{"compound": "rhombohedral Ag2NaSbBr6", "space_group": "R3, No. 146", "system": "neutral V_{Br} center (site 1 of 2), pure-element reservoirs, 30-atom supercell", "method": "PBEsol", "defect formation energy [eV]": 2.48}
{"compound": "trigonal Pt2TiS5Se", "space_group": "P3m1, No. 156", "system": "Sb_{Se} center, sublattice concentration 1/4", "method": "rVV10", "density of states within about 0.4 eV of the Fermi level [states/eV per atom]": 0.233}
{"compound": "tetragonal RuFeLaGe2", "space_group": "I-4m2, No. 119", "system": "neutral V_{Ru} center, 25-site supercell", "method": "HSEsol", "density of states within about 0.4 eV of the Fermi level [states/eV per atom]": 0.377, "spin polarisation near the Fermi level [%]": 8.04, "net spin moment of the cell [μB]": 10.51, "largest spin moment on one atom [μB]": 2.906}
{"compound": "rhombohedral ordered In0.25Al0.75P", "space_group": "R3m, No. 160", "system": "neutral V_{Al} center (site 1 of 3), 32-site supercell", "method": "r²SCAN", "mean outward shift of the defect site's first shell of neighbours [Å]": 0.033, "largest shift of a host atom [Å]": 0.380}